Computed values

Task: estimate the optB88-vdW//rev-vdW-DF2 result for the reaction Rh(acac)(CO)2* → Rh(acac)(CO)* + CO* on Rh(111) precovered with 3.8 CO per nm² (1.57 nm² cell, acac: acetylacetonate) (remark: the same calculation in rev-vdW-DF2 missed its lab check on clean surfaces' barriers).
Answer: activation barrier relative to the adsorbed reactant 0.30 eV, Ea,app (from the gas-phase reactant) -3.28 eV and ΔΔE_TS (covered − clean, each vs. gas phase) -0.26 eV

Task: estimate the rev-vdW-DF2 result for the reaction Ru(cod)(CO)3* → Ru(cyclo[CCH2CH2CHCHCH2CH2CH])(CO)3* + H* on Ru(0001) precovered with 7.5 NH per nm² (1.59 nm² cell, cod: 1,5-cyclooctadiene) (remark: this method missed its lab check on clean surfaces' barriers; it may split as it lands; the layer has a lower arrangement that the search missed; the barrier may be too high, as the path starts above the reactants' lowest state; the saddle has no imaginary mode on a rigid slab).
Answer: activation barrier relative to the adsorbed reactant 1.03 eV